Computed values

## Cu2SbPS6 (Cm, no. 8)
HSE06 results
remark: doubtful: the cell and its end members may not have kept one structure
mixing enthalpy with respect to C2/m CuPS3 and C2/m CuSbS3: 6.610 meV/atom